Simulation summary

## GdIBr in #186, transition: either
HSE06 fit to orders results
mean-field magnetic ordering temperature from HSE06 energy mapping: 772 K
Weiss temperature θ from exchange constants fitted to HSE06 spin-configuration energies: 772 K
magnon bandwidth W from a fit to HSE06 energies of magnetic configurations: 79 meV